First-principles data

Formula  Space group  Functional  K0 [GPa]
ScGaAl₂S₆  R3, #146  MACE-MPA-0 (machine-learned potential)  91
GaAlN2  P3m1  PET-MAD-S 1.6 (machine-learned potential)  195
BAlAs2  P-4m2  DFT (PBE)  89
Rb4HCl3  P4/mmm  DFT (PBEsol)  16